Computed values

| Compound | System | Theory | Remark | Result |
|---|---|---|---|---|
| bare Si(100), with buckled dimers (p(2×2)) | C atom (in C2H6N; bonded to 3 H and N; one of 2 alike) of the adsorbed product of the step HfCp(NMe2)3 → Hf(C5H5)(NMe2)2* + NMe2*, coverage 0.85 per nm² | r2SCAN ΔSCF on r2SCAN+rVV10 geometries | its lab check passed, but had no case like this; the product may have lower forms | C 1s XPS peak position on a binding-energy scale zeroed at the adsorbate-free surface's vacuum level and calibrated with one measured line 290.46 eV |
| α-cristobalite SiO2 (101) with silanol number α_OH = 4.9 nm⁻² (single silanols) | C atom (in C2H6O2Si; bonded to 3 H and O; one of 2 alike) of the adsorbed product of the step O-Si(nPr)(OMe)2* + H → O-Si(OMe)2* + C3H8 (earlier: Si(nPr)(OMe)3 binds at O-H and loses OMe as MeOH), areal coverage of 0.61 per square nanometer | r2SCAN ΔSCF on r2SCAN+rVV10 geometries | its lab check passed, but had no case like this; the product may have lower forms | C 1s XPS peak position on a binding-energy scale zeroed at the adsorbate-free surface's vacuum level and calibrated with one measured line 292.40 eV |
| OH-terminated m-HfO2(-111) (terminal OH: 2.3 nm⁻², bridging OH: 2.3 nm⁻²) | C atom (bonded to 3 H and N; one of 4 alike) of intact adsorbed SiMe2(NMe2)2, areal coverage of 0.76 per square nanometer | HSE06 ΔSCF on r2SCAN+rVV10 geometries | its lab check passed, but had no case like this | C 1s XPS peak position on a binding-energy scale zeroed at the adsorbate-free surface's vacuum level and calibrated with one measured line 290.59 eV |
| gaseous pentacarbonyliron (Fe(CO)5) | C atom (bonded to O and Fe; the higher in binding energy of 2 such; one of 2 alike), free molecule | HSE06 ΔSCF on r2SCAN+rVV10 geometries | - | C 1s core ionization energy (vacuum-level reference, calibrated using one measured peak) 294.61 eV; C 1s binding energy shift relative to C bonded to 4 H in gas-phase CH4 3.77 eV |
| clean (0001) face of Al2O3 in the alpha phase | C atom (bonded to 3 H and C; 2.7 Å above the adsorbate-free surface's top heavy atom) of intact adsorbed Ru(EtCp)2, areal coverage of 0.73 per square nanometer | r2SCAN ΔSCF on r2SCAN+rVV10 geometries | its lab check passed, but had no case like this | C 1s XPS peak position on a binding-energy scale zeroed at the adsorbate-free surface's vacuum level and calibrated with one measured line 290.68 eV |
| uncovered (0001) face of ruthenium | C atom (bonded to 2 H, C and Al, and to Ru of the surface; one of 2 alike) of intact adsorbed AlEt3, areal coverage of 0.99 per square nanometer | r2SCAN ΔSCF on r2SCAN+rVV10 geometries | its lab check passed, but had no case like this; partly dissociated, with a bond stretched by over 18% | C 1s XPS peak position on a Fermi-referenced binding-energy scale calibrated with one measured line 284.00 eV |
| bare Cu(111) | C atom (bonded to F and 2 C, and to Cu of the surface; one of 2 alike) of intact adsorbed hexafluorobutadiene, coverage 1.14 per nm² | RPBE ΔSCF on r2SCAN+rVV10 geometries | its lab check passed, but had no case like this | C 1s XPS peak position on a Fermi-referenced binding-energy scale calibrated with one measured line 286.16 eV |
| uncovered (110) face of molybdenum | C atom (bonded to 3 H and N; 2.8 Å above the adsorbate-free surface's top heavy atom; one of 4 alike) of intact adsorbed Sn(NMe2)4, areal coverage of 0.89 per square nanometer | PBEsol ΔSCF on r2SCAN+rVV10 geometries | its lab check passed, but had no case like this; at best metastable, as a reacted form is lower | C 1s XPS peak position on a Fermi-referenced binding-energy scale calibrated with one measured line 285.23 eV |